Computed values

crystal, space group, case, method, remark, result
hexagonal MoWSe₄, P6̄m2, -, r²SCAN+D3(BJ), -, ΔHf -0.68 eV per atom
monoclinic Ba₂SnS₃, C2/c, -, MS2, doubtful: it includes the strain energy of another functional's geometry, ΔHf -1.65 eV per atom
orthorhombic Ge₈SiC, Imm2, -2.4% biaxial strain in the (001) plane, GFN1-xTB (tight binding), -, N(E) within ~0.2 eV of EF 0.082 states/eV per atom; strain-induced change in total energy 10.56 meV/atom; average in-plane stress (σxx + σyy)/2 (tensile > 0) -3.271 GPa
monoclinic CaZn₂PI₃, Pm, -, LDA, without LO-TO splitting, highest Γ-point phonon frequency 390 1/cm
Cd2Zn3S2Se3, Imm2, -1.5% uniaxial strain along [010], r2SCAN, -, softest optical mode frequency at q = 0 (negative if unstable) 33.16 1/cm; average ε∞ 6.134; direction-averaged n(0) 2.477
tetragonal ZrAuLi, I4mm, -, SevenNet-0 (machine-learned potential), doubtful: it relaxed to a cell whose proportions differ from the given one's by over 8%, average volume per atom 17.9 Å³/atom
rhombohedral magnesium cyanamide, R3̄m, -, N12, -, relative total energy (P63/mmc phase taken as zero) -0.62 meV/atom
ReB2-type ruthenium diboride, -, "+2% uniaxial strain along [0001], other dimensions held", r2SCAN, -, softest optical mode frequency at q = 0 (negative if unstable) 172.3 1/cm
monoclinic ZrSnPtS₆, Cm, -, r2SCAN, -, hole effective mass (harmonic mean over directions) 0.879 m₀
tetragonal Al₃BP₄, P4̄m2, -, TM, -, ΔHf -0.31 eV per atom
orthorhombic Al₃PAs₂, Imm2, -, rSCAN, doubtful: it includes the strain energy of another functional's geometry, ΔHf -0.69 eV per atom
orthorhombic In₄AsSb₃, Pmm2, "+2% biaxial strain in the (001) plane, other dimensions held", PBE0, -, calculated lowest direct band-gap energy E_dir 0.541 eV